KGdTe2 (R-3m), +1% uniaxial strain along [1-100]; DFT-PBEsol; largest spin moment on one atom: 6.954 μB; energy relative to the unstrained cell: 0.449 meV/atom; uniaxial stress, positive in tension: 0.414 GPa
BaCr2O4 (Imma); DFT-r2SCAN (remark: not the ground state); density: 5.458 g/cm³; mean distance to the nearest neighbour: 2.098 Å; lattice constant a: 6.437 Å; lattice constant b: 6.439 Å; lattice constant c: 8.962 Å; mean distance from the Cr site to its 6 nearest neighbours: 2.053 Å [measured: BaCr2O4 (orthorhombic): density = 4.9 g/cm³]